Computed values

tetragonal Ca3VPd12 (P4/mmm)
functional: DFT (r2SCAN)
net magnetization: 0.00 μ_B/atom

B2 TiIr
functional: DFT (r2SCAN)
net magnetization: 0.35 μ_B/atom

orthorhombic KAuUSe3 (Cmcm)
functional: r2SCAN+rVV10
net magnetization: 0.33 μ_B/atom

monoclinic Co2Ge3 (C2/c)
functional: DFT (r2SCAN)
net magnetization: 0.00 μ_B/atom

orthorhombic Y3RhSi2 (Pnma)
functional: DFT (r2SCAN)
net magnetization: 0.08 μ_B/atom

triclinic Li2CaPuCl8 (P-1)
functional: r2SCAN+rVV10
net magnetization: 0.33 μ_B/atom

WCrRhIr (Pmmm)
functional: DFT (r2SCAN)
net magnetization: 0.00 μ_B/atom

rhombohedral Tl2PuTa3O12 (R-3m)
functional: r2SCAN+U
net magnetization: 0.00 μ_B/atom

tetragonal Zr3Ti2Zn (P4/mmm)
functional: DFT (r2SCAN)
net magnetization: 0.00 μ_B/atom

monoclinic Cu5Co19O32 (Cm)
functional: r2SCAN+U
net magnetization: 0.00 μ_B/atom

monoclinic Ti8NbBi2 (C2/m)
functional: DFT (r2SCAN)
net magnetization: 0.00 μ_B/atom

tetragonal YCo9Al2 (P4/mbm)
functional: DFT (r2SCAN)
net magnetization: 1.18 μ_B/atom

rhombohedral Ta2V3Mn (R-3m)
functional: DFT (r2SCAN)
net magnetization: 0.00 μ_B/atom

tetragonal Sc2NiGa5 (I4/mmm)
functional: DFT (r2SCAN)
net magnetization: 0.00 μ_B/atom

triclinic SrTi2F11 (P-1)
functional: DFT (r2SCAN)
net magnetization: 0.00 μ_B/atom

orthorhombic Ti6WCo5 (Cmmm)
functional: DFT (r2SCAN)
net magnetization: 0.26 μ_B/atom